Q: What does r²SCAN+rVV10 give for polar orthorhombic (Pca21) ZrO2 with Sc on 6.25% of the cation sites and compensating vacancies on 1.56% of the O sites ((111) film at 0% biaxial strain, one quasi-random Zr30Sc2O63 cell, uniform polarization reversal with oxygen crossing the cation planes, through Pbcm) (remark: this method missed its lab check; real films switch at far lower fields)?
A: The ideal coercive field from the steepest point of the switching energy profile, forward is 15.1 MV/cm and the intrinsic coercive field for backward switching, from the steepest slope of the energy path is 14.5 MV/cm.

Task: estimate the r²SCAN+rVV10 result for polar orthorhombic (Pca21) HfO2 with La on 6.25% of the cation sites, Sc on 6.25% of the cation sites and compensating vacancies on 3.12% of the O sites (stress-free, one quasi-random Hf28La2Sc2O62 cell, uniform polarization reversal through the tetragonal structure) (remark: this method missed its lab check; the tetragonal structure is no minimum here, so the path may pass by others; real films switch at far lower fields).
Answer: ideal coercive field from the steepest point of the switching energy profile, forward 13.8 MV/cm and intrinsic coercive field for backward switching, from the steepest slope of the energy path 10.1 MV/cm

Q: What does r²SCAN+rVV10 give for polar orthorhombic (Pca21) Hf0.5Zr0.5O2 with Ga on 12.5% of the cation sites and Nb on 12.5% of the cation sites (zero stress, single Hf12Zr12Ga4Nb4O64 SQS, homogeneous polarization switching via the tetragonal phase) (remark: this method missed its lab check; the tetragonal structure is distorted; real films switch at far lower fields)?
A: The ideal coercive field from the steepest point of the switching energy profile, forward is 5.5 MV/cm and the intrinsic coercive field for backward switching, from the steepest slope of the energy path is 23.7 MV/cm.

Q: What does DFT-LDA give for polar orthorhombic (Pca21) Hf0.5Zr0.5O2 with La on 3.12% of the cation sites, Sc on 3.12% of the cation sites and compensating vacancies on 1.56% of the O sites (stress-free, one quasi-random Hf15Zr15LaScO63 cell, uniform polarization reversal with oxygen crossing the cation planes, through Pbcm) (remark: the same calculation in r2SCAN+rVV10 missed its lab check; real films switch at far lower fields)?
A: The ideal coercive field from the steepest point of the switching energy profile, forward is 17.0 MV/cm and the intrinsic coercive field for backward switching, from the steepest slope of the energy path is 17.6 MV/cm.

Q: What does GGA-PBEsol give for polar orthorhombic (Pca21) Hf0.5Zr0.5O2 with Ga on 6.25% of the cation sites and compensating vacancies on 1.56% of the O sites ((001) film at -1% biaxial strain, one quasi-random Hf15Zr15Ga2O63 cell, uniform polarization reversal with oxygen crossing the cation planes, through Pbcm) (remark: the same calculation in r2SCAN+rVV10 missed its lab check; real films switch at far lower fields)?
A: The ideal coercive field from the steepest point of the switching energy profile, forward is 15.8 MV/cm and the intrinsic coercive field for backward switching, from the steepest slope of the energy path is 14.0 MV/cm.

Q: What does DFT-LDA give for w-Al0.83Sc0.17N:Lu with Lu at 8.33% of cation sites (fully relaxed, one Al36Sc8Lu4N48 SQS, uniform switching through the layered hexagonal (P6_3/mmc) structure) (remark: the same calculation in r2SCAN+rVV10 missed its lab check; real films switch at far lower fields)?
A: The ideal coercive field from the steepest point of the switching energy profile, forward is 14.8 MV/cm and the intrinsic coercive field for backward switching, from the steepest slope of the energy path is 14.5 MV/cm.

Q: What does GGA-PBEsol give for yttrium-doped ZrO2 in the polar Pca2_1 phase, Y on 6.25% of cation sites with compensating V_O on 1.56% of O sites ((001) thin film, in-plane biaxial strain -1%, one Zr30Y2O63 quasirandom supercell, homogeneous ferroelectric switching along the Pbcm path in which O²⁻ penetrates the cation planes) (remark: the same calculation in r2SCAN+rVV10 missed its lab check; real films switch at far lower fields)?
A: The ideal coercive field from the steepest point of the switching energy profile, forward is 16.0 MV/cm and the intrinsic coercive field for backward switching, from the steepest slope of the energy path is 15.2 MV/cm.

Task: estimate the r²SCAN+rVV10 result for cobalt-doped HfO2 in the polar Pca2_1 phase, Co on 3.12% of cation sites with compensating V_O on 1.56% of O sites (zero stress, single Hf31CoO63 SQS, homogeneous polarization switching via the tetragonal phase) (remark: this method missed its lab check; real films switch at far lower fields).
Answer: ideal coercive field from the steepest point of the switching energy profile, forward 16.3 MV/cm and intrinsic coercive field for backward switching, from the steepest slope of the energy path 14.3 MV/cm

Q: What does GGA-PBEsol give for wurtzite ZnO co-doped with Na (16.7% of cation sites) and Al (16.7% of cation sites) (fully relaxed, one Zn32Na8Al8O48 SQS, uniform switching through the layered hexagonal (P6_3/mmc) structure) (remark: the same calculation in r2SCAN+rVV10 missed its lab check; real films switch at far lower fields)?
A: The ideal coercive field from the steepest point of the switching energy profile, forward is 16.3 MV/cm and the intrinsic coercive field for backward switching, from the steepest slope of the energy path is 17.0 MV/cm.

Q: What does GGA-PBEsol give for polar orthorhombic (Pca21) ZrO2 with Ti on 6.25% of the cation sites ((001) film at +1% biaxial strain, one quasi-random Zr30Ti2O64 cell, uniform polarization reversal with oxygen crossing the cation planes, through Pbcm) (remark: the same calculation in r2SCAN+rVV10 missed its lab check; real films switch at far lower fields)?
A: The ideal coercive field from the steepest point of the switching energy profile, forward is 13.3 MV/cm and the intrinsic coercive field for backward switching, from the steepest slope of the energy path is 13.6 MV/cm.

Q: What does r2SCAN meta-GGA give for polar orthorhombic (Pca21) ZrO2 with Y on 3.12% of the cation sites and Ta on 3.12% of the cation sites (zero stress, single Zr30YTaO64 SQS, homogeneous polarization switching via Pbcm, O ions crossing the cation planes) (remark: the same calculation in r2SCAN+rVV10 missed its lab check; real films switch at far lower fields)?
A: The ideal coercive field from the steepest point of the switching energy profile, forward is 14.8 MV/cm and the intrinsic coercive field for backward switching, from the steepest slope of the energy path is 15.0 MV/cm.

Task: estimate the r2SCAN meta-GGA result for wurtzite AlN co-doped with Mg (16.7% of cation sites) and Ta (8.33% of cation sites) (biaxially strained (-1%) (0001) film, single Al36Mg8Ta4N48 SQS, coherent polarization reversal through the layered hexagonal phase) (remark: the same calculation in r2SCAN+rVV10 missed its lab check; real films switch at far lower fields).
Answer: ideal coercive field from the steepest point of the switching energy profile, forward 35.5 MV/cm and intrinsic coercive field for backward switching, from the steepest slope of the energy path 34.0 MV/cm

Task: estimate the r²SCAN+rVV10 result for polar orthorhombic (Pca21) HfO2 with La on 12.5% of the cation sites and Nb on 12.5% of the cation sites (zero stress, single Hf24La4Nb4O64 SQS, homogeneous polarization switching via the tetragonal phase) (remark: this method missed its lab check; real films switch at far lower fields).
Answer: ideal coercive field from the steepest point of the switching energy profile, forward 5.6 MV/cm and intrinsic coercive field for backward switching, from the steepest slope of the energy path 9.6 MV/cm

Q: What does GGA-PBEsol give for the polar Pca2₁ phase of HfO2 with 25 cat.% Sn (at zero stress, one Hf24Sn8O64 SQS realization, spatially uniform switching, roles of polar and spacer layers exchanged) (remark: the same calculation in r2SCAN+rVV10 missed its lab check; real films switch at far lower fields)?
A: The ideal coercive field from the steepest point of the switching energy profile, forward is 12.8 MV/cm and the intrinsic coercive field for backward switching, from the steepest slope of the energy path is 13.9 MV/cm.

Q: What does r2SCAN meta-GGA give for wurtzite-type Al0.67Sc0.33N containing O at 12.5% of anion sites and charge-balancing cation vacancies at 4.17% of cation sites (fully relaxed, one Al30Sc16N42O6 SQS, uniform switching through the layered hexagonal (P6_3/mmc) structure) (remark: the same calculation in r2SCAN+rVV10 missed its lab check; real films switch at far lower fields)?
A: The ideal coercive field from the steepest point of the switching energy profile, forward is 14.5 MV/cm and the intrinsic coercive field for backward switching, from the steepest slope of the energy path is 14.2 MV/cm.

Task: estimate the GGA-PBEsol result for wurtzite GaN with Y on 16.7% of the cation sites ((0001) film at +2% biaxial strain, one quasi-random Ga40Y8N48 cell, uniform polarization reversal through the layered hexagonal structure) (remark: the same calculation in r2SCAN+rVV10 missed its lab check; real films switch at far lower fields).
Answer: ideal coercive field from the steepest point of the switching energy profile, forward 28.7 MV/cm and intrinsic coercive field for backward switching, from the steepest slope of the energy path 28.8 MV/cm

Task: estimate the DFT-LDA result for magnesium-doped ZrO2 in the polar Pca2_1 phase, Mg on 3.12% of cation sites with compensating V_O on 1.56% of O sites ((001) film with εxx = εyy = -2% in the film plane, one Zr31MgO63 SQS supercell, all polar units switched together via the tetragonal phase) (remark: the same calculation in r2SCAN+rVV10 missed its lab check; real films switch at far lower fields).
Answer: ideal coercive field from the steepest point of the switching energy profile, forward 8.8 MV/cm and intrinsic coercive field for backward switching, from the steepest slope of the energy path 9.2 MV/cm

Q: What does DFT-LDA give for yttrium-doped Hf0.5Zr0.5O2 in the polar Pca2_1 phase, Y on 6.25% of cation sites with compensating V_O on 1.56% of O sites ((111) thin film, in-plane biaxial strain -2%, one Hf15Zr15Y2O63 quasirandom supercell, homogeneous ferroelectric switching along the Pbcm path in which O²⁻ penetrates the cation planes) (remark: the same calculation in r2SCAN+rVV10 missed its lab check; real films switch at far lower fields)?
A: The ideal coercive field from the steepest point of the switching energy profile, forward is 16.5 MV/cm and the intrinsic coercive field for backward switching, from the steepest slope of the energy path is 15.1 MV/cm.

Q: What does r²SCAN+rVV10 give for the polar Pca2₁ phase of Hf0.5Zr0.5O2 with 6.25 cat.% Ti ((001) film with εxx = εyy = 0% in the film plane, one Hf15Zr15Ti2O64 SQS supercell, all polar units switched together via the tetragonal phase) (remark: this method missed its lab check; real films switch at far lower fields)?
A: The ideal coercive field from the steepest point of the switching energy profile, forward is 10.8 MV/cm and the intrinsic coercive field for backward switching, from the steepest slope of the energy path is 15.5 MV/cm.

Q: What does DFT-LDA give for the polar Pca2₁ phase of Hf0.5Zr0.5O2 with 6.25 cat.% Ce ((111) film with εxx = εyy = -2% in the film plane, one Hf15Zr15Ce2O64 SQS supercell, all polar units switched together via the tetragonal phase) (remark: the same calculation in r2SCAN+rVV10 missed its lab check; real films switch at far lower fields)?
A: The ideal coercive field from the steepest point of the switching energy profile, forward is 8.8 MV/cm and the intrinsic coercive field for backward switching, from the steepest slope of the energy path is 10.0 MV/cm.

Q: What does DFT-LDA give for HfO2, polar orthorhombic phase (Pca21) ((011) thin film, +2% biaxial misfit strain, collective polarization reversal with the roles of the polar and spacer layers interchanged) (remark: the same calculation in r2SCAN+rVV10 missed its lab check; real films switch at far lower fields)?
A: The ideal coercive field from the steepest point of the switching energy profile, forward is 18.3 MV/cm and the intrinsic coercive field for backward switching, from the steepest slope of the energy path is 18.3 MV/cm.

Task: estimate the GGA-PBEsol result for polar orthorhombic (Pca21) HfO2 with In on 6.25% of the cation sites and Ta on 6.25% of the cation sites (at zero stress, one Hf28In2Ta2O64 SQS realization, spatially uniform switching, roles of polar and spacer layers exchanged) (remark: the same calculation in r2SCAN+rVV10 missed its lab check; real films switch at far lower fields).
Answer: ideal coercive field from the steepest point of the switching energy profile, forward 14.3 MV/cm and intrinsic coercive field for backward switching, from the steepest slope of the energy path 15.1 MV/cm

Q: What does DFT-LDA give for wurtzite GaN co-doped with Ca (4.17% of cation sites) and Si (4.17% of cation sites) (fully relaxed, one Ga44Ca2Si2N48 SQS, uniform switching through the layered hexagonal (P6_3/mmc) structure) (remark: the same calculation in r2SCAN+rVV10 missed its lab check; real films switch at far lower fields)?
A: The ideal coercive field from the steepest point of the switching energy profile, forward is 42.6 MV/cm and the intrinsic coercive field for backward switching, from the steepest slope of the energy path is 42.7 MV/cm.

Task: estimate the r²SCAN+rVV10 result for HfO2:Ce in the polar orthorhombic phase at 12.5% cation substitution, the dopants filling adjacent (010) cation planes in turn (zero stress, Hf28Ce4O64 supercell, homogeneous switching via Pbcm with O atoms crossing the cation planes) (remark: this method missed its lab check; real films switch at far lower fields).
Answer: ideal coercive field from the steepest point of the switching energy profile, forward 15.8 MV/cm and intrinsic coercive field for backward switching, from the steepest slope of the energy path 15.8 MV/cm

Task: estimate the r²SCAN+rVV10 result for polar orthorhombic (Pca21) Hf0.5Zr0.5O2 with Ca on 3.12% of the cation sites and compensating vacancies on 1.56% of the O sites ((111) film at +1% biaxial strain, one quasi-random Zr16Hf15CaO63 cell, uniform polarization reversal through the tetragonal structure) (remark: this method missed its lab check; real films switch at far lower fields).
Answer: ideal coercive field from the steepest point of the switching energy profile, forward 10.4 MV/cm and intrinsic coercive field for backward switching, from the steepest slope of the energy path 7.6 MV/cm

Task: estimate the GGA-PBEsol result for aluminum-doped ZrO2 in the polar Pca2_1 phase, Al on 6.25% of cation sites with compensating V_O on 1.56% of O sites ((111) thin film, in-plane biaxial strain +1%, one Zr30Al2O63 quasirandom supercell, homogeneous ferroelectric switching along the Pbcm path in which O²⁻ penetrates the cation planes) (remark: the same calculation in r2SCAN+rVV10 missed its lab check; real films switch at far lower fields).
Answer: ideal coercive field from the steepest point of the switching energy profile, forward 15.6 MV/cm and intrinsic coercive field for backward switching, from the steepest slope of the energy path 14.0 MV/cm

Q: What does r2SCAN meta-GGA give for polar orthorhombic (Pca21) ZrO2 with Lu on 3.12% of the cation sites and Ta on 3.12% of the cation sites (zero stress, single Zr30LuTaO64 SQS, homogeneous polarization switching via the tetragonal phase) (remark: the same calculation in r2SCAN+rVV10 missed its lab check; real films switch at far lower fields)?
A: The ideal coercive field from the steepest point of the switching energy profile, forward is 10.3 MV/cm and the intrinsic coercive field for backward switching, from the steepest slope of the energy path is 10.3 MV/cm.

Q: What does GGA-PBEsol give for wurtzite AlN with Zn on 16.7% of the cation sites and Ta on 8.33% of the cation sites (stress-free, one quasi-random Al36Zn8Ta4N48 cell, uniform polarization reversal through the layered hexagonal structure) (remark: the same calculation in r2SCAN+rVV10 missed its lab check; real films switch at far lower fields)?
A: The ideal coercive field from the steepest point of the switching energy profile, forward is 22.3 MV/cm and the intrinsic coercive field for backward switching, from the steepest slope of the energy path is 21.9 MV/cm.

Q: What does DFT-LDA give for lutetium-doped HfO2 in the polar Pca2_1 phase, Lu on 12.5% of cation sites with compensating V_O on 3.12% of O sites (zero stress, single Hf28Lu4O62 SQS, homogeneous polarization switching via Pbcm, O ions crossing the cation planes) (remark: the same calculation in r2SCAN+rVV10 missed its lab check; real films switch at far lower fields)?
A: The ideal coercive field from the steepest point of the switching energy profile, forward is 21.3 MV/cm and the intrinsic coercive field for backward switching, from the steepest slope of the energy path is 26.6 MV/cm.

Task: estimate the GGA-PBEsol result for polar orthorhombic (Pca21) Hf0.25Zr0.75O2 with Ce on 6.25% of the cation sites (stress-free, one quasi-random Zr23Hf7Ce2O64 cell, uniform polarization reversal with oxygen crossing the cation planes, through Pbcm) (remark: the same calculation in r2SCAN+rVV10 missed its lab check; real films switch at far lower fields).
Answer: ideal coercive field from the steepest point of the switching energy profile, forward 14.8 MV/cm and intrinsic coercive field for backward switching, from the steepest slope of the energy path 14.7 MV/cm

Q: What does r2SCAN meta-GGA give for the polar Pca2₁ phase of HfO2 with 18.8 cat.% Ce (zero stress, single Hf26Ce6O64 SQS, homogeneous polarization switching via Pbcm, O ions crossing the cation planes) (remark: the same calculation in r2SCAN+rVV10 missed its lab check; real films switch at far lower fields)?
A: The ideal coercive field from the steepest point of the switching energy profile, forward is 16.2 MV/cm and the intrinsic coercive field for backward switching, from the steepest slope of the energy path is 15.5 MV/cm.

Q: What does r²SCAN+rVV10 give for w-AlN:Gd with Gd at 33.3% of cation sites (biaxially strained (+2%) (0001) film, single Al32Gd16N48 SQS, coherent polarization reversal through the layered hexagonal phase) (remark: this method missed its lab check; real films switch at far lower fields)?
A: The ideal coercive field from the steepest point of the switching energy profile, forward is 26.8 MV/cm and the intrinsic coercive field for backward switching, from the steepest slope of the energy path is 27.2 MV/cm.